First-principles data

Q: What does r2SCAN give for the Ru atom at the Cu/Ta2N coincidence interface with Cu(111) parallel to Ta-terminated trigonal Ta2N(0001) (area per solute 0.72 nm², supercell with 13:9 surface cells, rotation angle 13.9°, in-plane strains in Ta2N of -1.2% and -1.2%) (remark: not checked against measurements; an idealized interface, with no sites tried inside the Ta2N; the conductor would break within itself first)?
A: The surface segregation energy, substitutional solute in bulk Cu to the Cu fracture surface, negative if bound is 0.12 eV.